- electron-attachment-induced OH loss from gas-phase CrO₂(OH)₂ giving CrO₂(OH)⁻: r2SCAN-D4//ωB97X-D3(BJ) (remark: not checked against measurements; the double hybrid and the other functionals disagree) thermochemical onset at 0 K 1.50 eV
- amorphous phase of In-Ga-Zn-O with 1:1:4 cation stoichiometry, In atom (bonded to 5 O; 3.87 Å from the defect) at interstitial H (charge +1; as a hydroxyl; nearest metals Ga at 2.5 Å, Zn at 2.5 Å, Zn at 2.5 Å, Zn at 2.6 Å and Zn at 2.9 Å): HSE06 on r2SCAN geometries (remark: such values missed their lab check, which had only other elements; a learned potential made the glass) ¹¹⁵In C_Q 257 MHz